Relaxed structures from a DFT study of these cases:
- N on O's site with added H near the interface of amorphous HfO2 on amorphous In3GaZn2O8
- N on O's site near the interface of amorphous HfO2 on amorphous In3GaZn2O8

They can include metastable forms and reference structures, such as a clean host or a free molecule. Learned potentials proposed many of the starting structures, and made any amorphous part.

A periodic cell (Ga10HHf40In30NO159Zn20, charge +6), relaxed in r2SCAN:
261
Lattice="11 0 0 0 11 0 0 0 26.6804" pbc="T T T"
In 1.72 9.233 0.271
O 4.367 5.795 0.362
O 5.096 10.921 0.477
Ga 0.807 4.067 0.728
O 3.472 8.265 0.754
In 9.608 1.813 0.929
O 10.47 5.363 0.914
Zn 5.008 1.741 1.057
O 0.435 7.73 1.131
O 6.999 5.326 1.408
Zn 6.908 7.39 1.427
O 7.4 9.644 1.489
O 8.863 7.335 1.645
In 9.593 9.383 1.779
O 0.55 2.593 1.9
O 0.669 10.171 1.903
In 1.831 0.916 1.975
O 1.927 5.031 1.961
In 4.839 9.48 1.977
Zn 5.723 4.057 2.066
In 3.622 6.515 2.133
Zn 7.191 0.4 2.268
In 8.844 5.21 2.318
O 3.523 2.096 2.393
Ga 0.706 6.403 2.417
O 9.217 0.39 2.45
O 6.349 2.214 2.473
O 9.1 3.158 2.771
O 5.384 7.592 2.774
O 3.095 10.379 2.947
Zn 2.99 3.758 3.199
O 4.585 4.96 3.401
O 2.074 7.258 3.393
O 5.741 10.665 3.56
O 10.49 5.817 3.673
In 1.514 9.2 3.682
Zn 4.222 0.856 3.795
Zn 7.632 2.431 3.88
In 10.944 3.362 3.923
O 10.254 9.063 3.91
O 0.654 1.246 4.239
O 7.892 5.57 4.256
In 9.917 0.109 4.455
In 5.801 6.46 4.559
In 9.225 7.337 4.598
O 1.824 3.825 4.739
O 7.961 0.622 4.865
O 7.267 7.985 4.993
In 6.588 9.847 5.273
O 3.506 1.31 5.493
O 7.011 3.047 5.647
O 9.741 3.555 5.66
O 3.909 6.886 5.691
Ga 8.064 4.584 5.828
O 1.836 9.337 5.772
In 2.636 5.252 5.972
In 1.531 1.095 6.145
O 6.29 5.421 6.361
O 10.613 0.036 6.522
O 9.935 7.797 6.523
Ga 3.318 8.429 6.481
O 4.748 9.632 6.455
Zn 5.419 3.52 6.743
In 7.653 1.359 6.795
Ga 4.267 0.369 6.87
Zn 0.226 9.164 6.882
O 1.002 5.527 7.213
O 7.423 10.301 7.17
O 5.605 1.473 7.41
O 3.736 4.163 7.36
In 10.707 3.953 7.479
O 8.766 5.181 7.537
O 2.742 0.314 7.905
O 0.802 2.193 7.923
Zn 6.192 6.356 7.93
Ga 9.205 6.963 7.921
O 8.875 2.152 8.241
O 2.761 8.013 8.23
In 10.332 0.617 8.56
Zn 1.427 6.633 8.7
O 7.596 7.488 8.709
O 6.153 3.715 8.823
O 0.395 9.724 8.883
In 7.03 9.54 8.996
Zn 2.222 1.872 9.23
Zn 5.651 1.843 9.327
In 8.108 3.867 9.294
O 10.537 7.126 9.291
In 4.17 4.483 9.376
In 2.469 9.813 9.405
O 10.183 4.427 9.611
O 8.948 10.187 9.646
O 5.331 6.307 9.655
O 3.942 2.482 9.897
O 4.485 9.356 10.046
O 2.559 5.702 10.101
Ga 10.271 8.933 10.211
O 6.396 0.358 10.253
In 3.781 7.408 10.568
O 2.394 0.437 10.725
O 10.432 1.122 10.653
Ga 9.859 6.034 10.765
O 8.057 5.296 11.037
O 2.004 8.365 11.039
In 8.356 0.604 11.146
O 8.234 2.701 11.114
In 6.917 6.978 11.065
O 6.855 8.98 11.124
O 1.582 2.982 11.151
In 10.537 3.124 11.19
O 9.177 7.715 11.269
Ga 5.459 10.155 11.389
Zn 0.835 0.318 11.835
In 3.411 1.989 11.903
In 1.973 4.855 11.983
O 10.745 9.684 11.982
O 3.932 4.119 12.132
O 10.813 5.241 12.139
Zn 7.598 3.93 12.438
O 5.046 6.887 12.37
O 5.476 1.642 12.644
H 5.603 2.567 12.93
In 1.177 8.344 12.912
O 7.878 10.755 12.992
In 8.96 8.852 13.052
N 9.763 2.352 13.182
Ga 4.822 5.239 13.246
O 5.039 10.091 13.229
O 2.283 0.93 13.404
O 10.303 1.25 13.489
O 2.084 6.402 13.453
O 6.323 4.275 13.734
O 8.746 2.676 13.797
O 7.457 7.635 13.767
Zn 5.634 8.212 13.806
O 10.495 7.582 13.913
O 0.986 3.761 13.985
Hf 6.346 0.484 14.32
Hf 0.135 5.659 14.301
Zn 3.278 10.439 14.302
O 2.326 8.758 14.602
Hf 1.169 1.96 14.858
O 4.19 5.305 14.991
O 5.222 1.994 15.226
O 9.385 5.245 15.167
Zn 7.927 6.668 15.353
Hf 3.057 7.001 15.394
O 0.543 10.787 15.364
Zn 9.8 0.344 15.617
O 7.937 0.397 15.593
O 4.857 7.987 15.553
Hf 5.691 3.969 15.842
O 10.469 2.248 15.872
O 5.558 10.619 15.942
O 1.266 6.065 15.95
O 2.479 2.44 16.212
O 3 10.807 16.221
O 6.734 5.548 16.425
O 7.428 2.887 16.454
Hf 9.269 3.757 16.554
Hf 1.414 9.696 16.808
Hf 4.273 1.198 16.887
O 7.686 7.981 16.915
Hf 5.811 8.925 17.134
O 2.542 7.873 17.287
O 4.543 3.493 17.395
O 10.783 8.233 17.39
Hf 7.743 1.062 17.494
O 0.185 4.247 17.573
O 9.519 10.787 17.653
Hf 0.839 6.536 17.942
Hf 2.064 3.379 17.952
O 8.762 4.874 18.096
O 5.876 1.284 18.276
O 9.223 2.21 18.29
Hf 9.024 8.84 18.323
Hf 7.087 6.074 18.372
O 5.343 7.414 18.398
O 7.211 10.081 18.424
O 4.501 9.916 18.46
O 1.3 10.708 18.499
O 3.334 1.869 18.681
O 2.279 5.198 18.81
O 0.877 2.211 19.098
Hf 10.507 0.622 19.299
O 6.047 4.803 19.329
Hf 5.222 3.032 19.497
Hf 10.14 3.773 19.488
O 8.37 7.273 19.477
Hf 3.708 8.163 19.472
O 10.733 5.91 19.581
O 1.556 7.697 19.702
O 10.059 9.526 19.945
Hf 5.894 10.703 20.034
Hf 2.526 0.694 20.161
O 6.859 2.419 20.433
O 4.537 1.047 20.73
O 9.851 2.007 20.716
O 8.695 4.56 20.653
O 2.723 9.717 20.743
Hf 1.588 5.777 20.788
O 3.667 6.6 20.754
O 5.087 9.039 20.885
O 0.643 0.209 21.029
O 0.526 4.016 21.074
O 4.311 3.711 21.178
Hf 9.309 6.383 21.189
Hf 0.707 9.092 21.226
O 7.373 10.64 21.309
O 2.311 1.948 21.75
O 0.152 6.995 21.898
Hf 7.535 3.465 21.953
O 8.022 7.631 22.081
Hf 0.314 2.146 22.157
Hf 4.454 5.495 22.331
O 6.46 5.182 22.386
O 2.297 5.625 22.638
Hf 3.908 9.117 22.633
Hf 4.174 2.154 22.704
Hf 8.218 9.543 22.657
O 1.973 8.561 22.828
O 10.238 9.403 22.771
O 4.194 0.02 23.109
O 8.909 5.392 23.054
O 6.237 2.341 23.194
O 8.965 2.621 23.227
O 4.862 7.383 23.286
O 0.616 0.673 23.736
O 4.095 4.026 23.697
O 0.482 3.266 23.841
Hf 7.271 6.604 23.806
Hf 1.368 6.883 23.909
O 8.646 10.924 24.22
O 7.296 8.663 24.26
Hf 9.745 4.207 24.539
Hf 7.567 1.679 24.636
O 3.253 1.823 24.596
Hf 10.516 10.242 24.707
O 3.726 9.167 24.848
O 6.135 0.21 24.901
O 10.94 5.906 24.934
O 5.753 5.79 24.985
O 2.82 6.291 25.107
Hf 4.126 0.083 25.257
Hf 1.197 1.88 25.295
O 0.588 8.495 25.251
O 8.032 3.497 25.429
O 8.407 6.238 25.492
Hf 4.512 7.386 25.628
Hf 3.853 4.349 25.667
Hf 7.269 9.9 26.084
O 10.861 0.544 26.211
O 10.585 3.101 26.184
O 9.283 9.137 26.224
O 2.165 3.501 26.295
Zn 6.856 4.758 26.256
Hf 10.028 7.101 26.382
O 2.396 0.288 26.519
O 7.934 0.952 26.604
O 6.07 8.274 26.552
O 5.253 3.301 26.663

A periodic cell (Ga10HHf40In30NO159Zn20, charge +5, net moment 1 μB), relaxed in r2SCAN:
261
Lattice="11 0 0 0 11 0 0 0 26.6804" pbc="T T T"
In 1.728 9.247 0.273
O 4.365 5.801 0.357
O 5.088 10.938 0.493
Ga 0.825 4.07 0.728
O 3.481 8.275 0.757
In 9.622 1.819 0.921
O 10.483 5.364 0.89
Zn 5.004 1.759 1.08
O 0.436 7.741 1.123
O 7.012 5.332 1.397
Zn 6.92 7.404 1.442
O 7.419 9.649 1.488
O 8.877 7.341 1.654
In 9.63 9.384 1.773
O 0.564 2.608 1.898
O 0.708 10.175 1.917
In 1.844 0.935 2.019
O 1.944 5.036 1.965
In 4.844 9.496 1.992
Zn 5.749 4.073 2.095
In 3.643 6.522 2.136
Zn 7.215 0.399 2.292
In 8.861 5.217 2.31
O 9.25 0.39 2.424
O 3.537 2.124 2.438
O 6.381 2.23 2.448
Ga 0.734 6.421 2.409
O 9.133 3.171 2.763
O 5.39 7.605 2.78
O 3.117 10.396 2.984
Zn 3.016 3.791 3.266
O 4.612 4.986 3.411
O 2.096 7.28 3.381
O 5.759 10.681 3.569
O 10.519 5.819 3.651
In 1.552 9.211 3.732
Zn 4.243 0.867 3.832
Zn 7.654 2.473 3.859
In 10.982 3.411 3.937
O 10.294 9.092 3.908
O 0.714 1.278 4.219
O 7.923 5.592 4.247
In 9.955 0.153 4.431
In 5.81 6.502 4.592
In 9.244 7.356 4.557
O 7.993 0.665 4.807
O 1.847 3.911 4.796
O 7.295 8.029 4.92
In 6.644 9.884 5.288
O 3.532 1.329 5.528
O 7.037 3.079 5.612
O 9.801 3.605 5.674
Ga 8.093 4.606 5.827
O 3.908 6.938 5.769
O 1.893 9.348 5.836
In 2.65 5.294 6.107
In 1.555 1.114 6.157
O 6.314 5.446 6.342
O 10.034 7.768 6.447
O 10.629 0.103 6.489
O 4.83 9.692 6.505
Ga 3.396 8.499 6.587
In 7.693 1.398 6.752
Zn 5.444 3.555 6.763
Ga 4.314 0.424 6.926
Zn 0.204 9.223 6.85
O 7.589 10.334 7.121
O 5.674 1.512 7.415
O 3.741 4.148 7.444
O 1.088 5.621 7.426
In 10.739 4.04 7.526
O 8.804 5.179 7.533
Ga 9.263 6.973 7.85
O 0.816 2.251 7.877
O 2.797 0.348 7.96
Zn 6.337 6.209 8.027
O 8.872 2.173 8.227
O 3.002 8.181 8.428
O 7.669 7.516 8.549
In 10.335 0.682 8.58
O 6.212 3.819 8.681
O 0.368 9.805 8.788
Zn 1.496 6.804 8.918
In 7.203 9.508 8.942
Zn 2.289 2.03 9.125
O 10.486 7.126 9.269
Zn 5.814 1.878 9.358
In 8.118 3.819 9.363
In 4.259 4.498 9.467
In 2.353 9.943 9.542
O 10.151 4.392 9.68
O 5.499 6.22 9.755
O 9.03 10.171 9.777
O 4.047 2.45 9.89
O 6.366 0.155 10.073
O 2.798 5.951 10.175
Ga 10.442 8.9 10.278
In 4.113 7.625 10.447
O 2.018 0.686 10.643
O 10.226 1.414 10.62
Ga 9.842 6.075 10.744
O 6.193 8.703 10.702
O 1.293 8.295 10.8
O 7.324 2.528 10.968
O 1.737 3.275 10.973
In 8.304 0.661 11.146
O 8.11 5.248 11.081
O 3.788 9.577 11.086
O 9.09 7.757 11.289
In 10.764 3.293 11.36
In 7 6.954 11.354
Ga 5.485 10.272 11.547
Zn 0.574 0.434 11.829
H 5.942 1.806 11.827
In 3.328 2.025 11.849
In 2.133 5.072 11.965
O 4.013 4.101 12.113
O 10.948 5.442 12.09
O 10.629 9.795 12.135
O 5.354 1.212 12.357
Zn 7.539 3.829 12.389
O 5.045 6.861 12.457
O 7.529 10.485 12.723
In 1.175 8.415 12.872
O 9.329 3.167 12.961
In 8.976 8.871 13.118
N 9.251 1.831 13.197
O 10.499 1.355 13.326
Ga 4.881 5.197 13.255
O 2.332 1 13.408
O 2.12 6.518 13.472
O 5.069 10.017 13.542
O 7.445 7.553 13.669
O 6.429 4.352 13.777
O 1.083 3.862 13.856
O 10.511 7.619 13.946
Zn 5.608 8.161 13.867
Hf 6.344 0.449 14.316
Hf 0.129 5.691 14.268
Zn 3.242 10.479 14.286
O 2.283 8.784 14.627
Hf 1.127 2.065 14.738
O 4.196 5.288 14.989
O 5.113 1.945 15.07
O 9.405 5.258 15.185
Zn 7.896 6.601 15.308
O 8.073 0.208 15.36
Hf 3.055 6.993 15.38
O 0.673 10.879 15.389
Zn 9.908 0.34 15.569
O 4.848 7.998 15.62
O 10.406 2.29 15.75
Hf 5.7 3.899 15.748
O 1.282 6.029 15.932
O 2.429 2.406 16.19
O 7.416 2.71 16.237
O 5.823 10.795 16.187
O 3.151 10.721 16.262
O 6.764 5.441 16.417
Hf 9.193 3.711 16.504
Hf 1.483 9.697 16.772
Hf 4.309 1.225 16.886
O 7.661 7.929 16.876
Hf 5.8 8.906 17.173
Hf 7.695 0.874 17.328
O 4.631 3.4 17.346
O 2.551 7.838 17.291
O 10.797 8.193 17.357
O 0.118 4.192 17.542
O 9.507 10.703 17.563
Hf 1.979 3.322 17.916
Hf 0.846 6.512 17.917
O 8.684 4.748 18.111
O 9.133 2.1 18.214
O 5.916 1.272 18.323
Hf 9.036 8.764 18.277
Hf 7.054 6.02 18.36
O 5.357 7.389 18.429
O 4.514 9.879 18.507
O 7.237 10.017 18.455
O 1.294 10.675 18.483
O 3.312 1.869 18.674
O 2.251 5.133 18.784
O 0.812 2.155 19.055
Hf 10.455 0.564 19.251
O 5.995 4.794 19.344
Hf 10.069 3.704 19.445
O 8.362 7.208 19.44
Hf 5.21 3.006 19.498
O 10.712 5.866 19.543
Hf 3.702 8.137 19.488
O 1.546 7.655 19.693
O 10.04 9.48 19.905
Hf 5.896 10.701 20.04
Hf 2.498 0.667 20.138
O 6.812 2.426 20.497
O 4.508 1.022 20.725
O 9.81 1.952 20.671
O 8.678 4.521 20.657
O 3.647 6.555 20.736
O 2.704 9.693 20.736
Hf 1.56 5.721 20.761
O 5.076 9.025 20.911
O 0.608 0.176 20.996
O 0.482 3.966 21.039
O 4.275 3.69 21.181
Hf 9.299 6.345 21.162
Hf 0.692 9.06 21.205
O 7.363 10.633 21.328
O 2.278 1.913 21.734
O 0.135 6.963 21.87
Hf 7.511 3.468 21.986
Hf 0.273 2.109 22.129
O 8.025 7.605 22.066
Hf 4.429 5.479 22.323
O 6.436 5.184 22.389
O 2.268 5.594 22.619
Hf 3.894 9.117 22.638
Hf 4.153 2.14 22.693
Hf 8.212 9.517 22.652
O 1.956 8.546 22.815
O 10.234 9.381 22.756
O 8.89 5.359 23.046
O 4.196 0.015 23.114
O 6.215 2.335 23.225
O 8.967 2.589 23.216
O 4.821 7.372 23.289
O 0.609 0.654 23.721
O 4.079 4.017 23.696
O 0.473 3.24 23.814
Hf 7.272 6.588 23.805
Hf 1.369 6.867 23.892
O 8.644 10.899 24.215
O 7.287 8.642 24.252
Hf 9.755 4.186 24.525
Hf 7.568 1.66 24.636
O 3.239 1.809 24.584
Hf 10.519 10.224 24.694
O 6.139 0.189 24.91
O 10.935 5.895 24.911
O 3.715 9.172 24.857
O 5.755 5.791 24.987
O 2.82 6.289 25.096
O 0.592 8.482 25.247
Hf 4.129 0.085 25.267
Hf 1.197 1.867 25.282
O 8.032 3.492 25.408
O 8.41 6.242 25.487
Hf 4.512 7.389 25.629
Hf 3.856 4.35 25.665
Hf 7.283 9.89 26.088
O 10.864 0.527 26.196
O 10.594 3.094 26.174
O 9.289 9.126 26.218
O 2.165 3.501 26.277
Zn 6.855 4.743 26.254
Hf 10.039 7.092 26.369
O 2.401 0.303 26.527
O 7.95 0.949 26.593
O 5.254 3.296 26.646
O 6.073 8.275 26.555

A periodic cell (Ga10HHf40In30NO159Zn20, charge +6), relaxed in r2SCAN:
261
Lattice="11 0 0 0 11 0 0 0 26.6804" pbc="T T T"
In 1.744 9.229 0.269
O 4.388 5.71 0.361
O 5.089 10.978 0.515
Ga 0.855 4.058 0.731
O 3.489 8.234 0.755
In 9.652 1.808 0.922
O 10.52 5.359 0.899
Zn 5.047 1.852 1.054
O 0.442 7.743 1.142
O 7.003 5.286 1.433
Zn 6.936 7.385 1.441
O 7.438 9.616 1.483
O 8.887 7.319 1.662
In 9.646 9.376 1.773
O 0.591 2.597 1.903
O 0.728 10.177 1.915
In 1.885 0.928 1.981
O 1.968 5.024 1.976
In 4.872 9.485 1.964
In 3.671 6.492 2.127
Zn 7.221 0.413 2.18
In 8.89 5.207 2.298
O 9.253 0.385 2.428
O 3.57 2.139 2.408
Zn 5.879 4.114 2.425
Ga 0.758 6.413 2.415
O 6.395 2.263 2.469
O 9.159 3.164 2.772
O 5.405 7.591 2.781
O 3.147 10.391 2.966
Zn 3.007 3.769 3.261
O 2.127 7.262 3.39
O 4.589 5.002 3.53
O 5.802 10.7 3.525
O 10.543 5.805 3.659
In 1.584 9.203 3.712
Zn 4.276 0.868 3.794
Zn 7.721 2.4 3.869
In 10.995 3.401 3.94
O 10.322 9.082 3.904
O 0.727 1.28 4.217
O 7.941 5.585 4.239
In 9.991 0.137 4.425
In 9.269 7.349 4.546
In 5.829 6.553 4.628
O 8.038 0.656 4.833
O 1.856 3.889 4.81
O 7.33 8.041 4.926
In 6.669 9.904 5.246
O 3.554 1.351 5.485
O 7.091 3.065 5.614
O 9.835 3.594 5.708
Ga 8.133 4.601 5.819
O 3.952 6.966 5.79
O 1.905 9.356 5.823
In 2.695 5.316 6.043
In 1.577 1.149 6.138
O 6.364 5.451 6.343
O 10.056 7.775 6.443
O 10.653 0.127 6.506
O 4.848 9.717 6.467
Ga 3.415 8.533 6.57
Zn 5.482 3.556 6.72
In 7.736 1.381 6.774
Zn 0.214 9.246 6.833
Ga 4.339 0.449 6.879
O 7.589 10.315 7.103
O 5.697 1.529 7.388
O 3.77 4.15 7.387
O 1.151 5.659 7.394
In 10.809 4.096 7.526
O 8.852 5.176 7.543
Ga 9.289 6.983 7.844
O 2.824 0.389 7.925
O 0.822 2.276 7.888
Zn 6.382 6.201 8.032
O 8.822 2.05 8.373
O 3.034 8.218 8.421
In 10.411 0.7 8.615
O 7.704 7.505 8.577
O 6.247 3.844 8.658
O 0.407 9.813 8.797
Zn 1.524 6.854 8.875
In 7.212 9.498 8.913
Zn 2.334 2.075 9.088
Zn 5.81 1.906 9.319
In 8.154 3.829 9.34
O 10.514 7.119 9.264
In 4.283 4.543 9.387
In 2.398 9.977 9.507
O 10.175 4.361 9.721
O 9.065 10.162 9.745
O 5.524 6.242 9.755
O 4.067 2.52 9.882
O 6.351 0.168 10.026
O 2.826 5.984 10.122
Ga 10.474 8.9 10.28
In 4.143 7.652 10.433
O 2.058 0.725 10.586
Ga 9.851 6.078 10.732
O 6.218 8.736 10.705
O 10.261 1.397 10.797
O 1.295 8.301 10.818
In 8.273 0.652 11.013
O 7.331 2.54 10.957
O 1.728 3.304 10.951
O 8.11 5.272 11.067
O 3.796 9.597 11.074
O 9.133 7.78 11.297
In 7.02 6.99 11.369
In 10.777 3.299 11.469
Ga 5.483 10.307 11.532
H 5.915 1.815 11.793
In 3.314 2.076 11.832
Zn 0.699 0.4 11.86
In 2.127 5.127 11.88
O 10.936 5.438 12.094
O 3.962 4.123 12.171
O 10.666 9.838 12.195
O 5.322 1.23 12.323
Zn 7.367 3.894 12.299
O 5.031 6.893 12.455
O 7.557 10.568 12.69
In 1.157 8.387 12.885
O 9.147 3.161 13.018
In 8.984 8.915 13.122
O 2.198 0.972 13.324
Ga 4.829 5.247 13.28
O 9.892 1.239 13.466
N 8.911 1.978 13.455
O 2.101 6.468 13.48
O 5.082 10.054 13.53
O 7.448 7.591 13.656
O 0.873 3.723 13.792
O 6.396 4.409 13.768
Zn 5.604 8.192 13.865
O 10.489 7.592 13.95
Zn 3.243 10.475 14.248
Hf 6.362 0.486 14.314
Hf 0.122 5.669 14.276
O 2.289 8.779 14.605
Hf 1.118 1.999 14.808
O 5.093 1.958 15.041
O 4.181 5.3 15.025
O 9.394 5.226 15.179
Zn 7.899 6.605 15.295
O 0.644 10.867 15.332
O 8.049 0.13 15.393
Hf 3.044 6.996 15.39
O 4.835 8.013 15.609
Zn 9.883 0.259 15.662
Hf 5.697 3.903 15.739
O 10.38 2.235 15.759
O 1.274 6.005 15.935
O 2.414 2.477 16.164
O 7.41 2.68 16.207
O 3.103 10.783 16.206
O 5.793 10.815 16.179
O 6.776 5.431 16.406
Hf 9.179 3.7 16.53
Hf 1.481 9.698 16.762
Hf 4.317 1.231 16.883
O 7.653 7.923 16.871
Hf 5.794 8.913 17.167
Hf 7.675 0.866 17.341
O 4.65 3.382 17.336
O 2.527 7.861 17.27
O 10.781 8.2 17.343
O 0.094 4.17 17.541
O 9.494 10.699 17.587
Hf 1.957 3.331 17.934
Hf 0.823 6.521 17.923
O 8.665 4.744 18.117
O 9.113 2.097 18.222
O 5.908 1.264 18.33
Hf 9.022 8.753 18.288
Hf 7.037 6.025 18.354
O 5.341 7.395 18.413
O 4.492 9.886 18.485
O 7.223 10.007 18.453
O 1.279 10.677 18.456
O 3.295 1.863 18.649
O 2.233 5.138 18.774
O 0.798 2.147 19.061
Hf 10.439 0.561 19.273
O 5.979 4.8 19.338
O 8.342 7.204 19.445
Hf 5.211 3.006 19.5
Hf 10.051 3.703 19.463
O 10.694 5.868 19.535
Hf 3.691 8.145 19.492
O 1.536 7.654 19.679
O 10.035 9.472 19.905
Hf 5.884 10.693 20.047
Hf 2.489 0.663 20.128
O 6.805 2.424 20.501
O 4.495 1.017 20.713
O 9.797 1.953 20.688
O 8.664 4.52 20.665
O 3.638 6.55 20.716
O 2.689 9.691 20.729
Hf 1.549 5.726 20.763
O 5.059 9.019 20.904
O 0.6 0.17 20.991
O 0.478 3.97 21.032
O 4.261 3.685 21.161
Hf 9.284 6.346 21.175
Hf 0.681 9.056 21.217
O 7.352 10.62 21.329
O 2.269 1.908 21.721
O 0.127 6.969 21.861
Hf 7.508 3.455 22.003
Hf 0.275 2.106 22.137
O 8.021 7.606 22.082
Hf 4.431 5.477 22.301
O 6.435 5.173 22.396
O 2.267 5.607 22.612
Hf 4.147 2.132 22.682
Hf 3.89 9.112 22.654
Hf 8.194 9.52 22.676
O 1.95 8.551 22.822
O 10.216 9.385 22.761
O 4.208 0.01 23.112
O 8.894 5.35 23.052
O 6.203 2.33 23.232
O 8.939 2.587 23.256
O 4.806 7.359 23.291
O 0.595 0.649 23.715
O 4.053 4.018 23.657
O 0.468 3.237 23.814
Hf 7.284 6.566 23.827
Hf 1.376 6.864 23.904
O 8.627 10.899 24.25
O 7.284 8.62 24.271
Hf 9.747 4.184 24.547
O 3.216 1.796 24.554
Hf 7.528 1.678 24.684
Hf 10.511 10.221 24.7
O 6.145 0.16 24.916
O 10.947 5.886 24.915
O 3.74 9.171 24.869
O 5.768 5.775 24.997
O 2.819 6.285 25.107
Hf 4.141 0.095 25.275
Hf 1.196 1.862 25.273
O 0.597 8.477 25.251
O 8.056 3.49 25.467
O 8.431 6.23 25.498
Hf 3.877 4.292 25.632
Hf 4.514 7.358 25.627
Hf 7.291 9.863 26.084
O 10.863 0.524 26.197
O 10.617 3.093 26.182
O 9.3 9.112 26.222
O 5.321 3.113 26.332
O 2.192 3.465 26.291
Zn 6.778 4.658 26.306
Hf 10.054 7.082 26.371
O 2.402 0.288 26.519
O 7.932 0.939 26.646
O 6.061 8.264 26.574
